According to r²SCAN, HfZr₃N₄ [Pm-3m] has a net magnetization of 0.00 μB per atom.

At the r²SCAN+rVV10 level, chalcopyrite ZnSnN₂ [I-42d] shows a net magnetization of 0.00 μB per atom.

According to r²SCAN+U+rVV10, Cu₅O₅N [P-1] has a net magnetization of 0.00 μB per atom.

According to r²SCAN+rVV10, ReAl2Si [P42/mnm] has a net magnetization of 0.00 μB per atom.

At the r²SCAN+U level, K₂FeGeSi₂O₉ [P2₁/m] (remark: the magnetic order is undecided) shows a net magnetization of 0.27 μB per atom.

According to r²SCAN+rVV10, As₂P₂S₇ [P2₁/c] has a net magnetization of 0.00 μB per atom.

According to r²SCAN, Ti₃N₂S [P6₃/mmc] has a net magnetization of 0.00 μB per atom.

At the r²SCAN level, SrLa2W2ReN9 [P-1] shows a net magnetization of 0.00 μB per atom.

At the r²SCAN level, ZnAlON [Pmc2₁] shows a net magnetization of 0.00 μB per atom.

At the r²SCAN level, SrCaY₂Co₂Ru₂Si₄ [P4mm] (remark: the magnetic order is undecided) shows a net magnetization of 0.00 μB per atom.

According to r²SCAN, Na2TeO4 [Pbcn] has a net magnetization of 0.00 μB per atom.

At the r²SCAN level, Cu7GaAl6O14 [R-3] shows a net magnetization of 0.00 μB per atom.

According to r²SCAN, Ca2CoSi [P4/nmm] has a net magnetization of 0.00 μB per atom.

According to r²SCAN, Sr₃Ga₂O₆ [I4/mmm] has a net magnetization of 0.00 μB per atom.

At the r²SCAN level, Cs2GeTe3 [C2/m] shows a net magnetization of 0.00 μB per atom.

According to r²SCAN, Dy2Ge2O7 [Fd-3m] (remark: 4f moments left out) has a net magnetization of 0.00 μB per atom.